{"compound": "N_O in low-density a-InGaZnO₄ (5.53 g/cm³)", "system": "at an O site originally bonded to Zn at 1.96 Å, In at 2.05 Å, In at 2.07 Å, Fermi level at the conduction band minimum, against ½N2 and ½O2", "method": "HSE06 (relaxed in HSE06)", "remark": "a learned potential made the glass; not checked against measurements, and a related check on crystals missed; one site in one model; includes a lasting rearrangement of the glass", "formation energy of the defect in the +1 charge state [eV]": 5.94}
{"compound": "methylated amorphous SiO2 (a model of SiOCH), with 2.8 Si-CH3 and 1.4 OH per nm²", "system": "reaction C-H* + RuO4 → C-(RuO4·H)* at a full inhibitor layer of butylphosphonic acid (bound by BuPO3H2 + OH* → PC4H10O3* + H2O; 0.7 per nm²), 1.45 nm² cell", "method": "rev-vdW-DF2//r2SCAN+rVV10", "remark": "not checked against measurements; one patch of a glass that a learned potential made; the slab may have a lower form", "transition-state level, with the zero of energy at the separated reactants [eV]": 0.88, "Ea from the adsorbed state [eV]": 1.20, "inhibitor-induced shift in transition-state energy (inhibited minus uninhibited surface, each at its best site) [eV]": 0.06, "reaction energy to the adsorbed products, relative to the separated reactants [eV]": -0.67}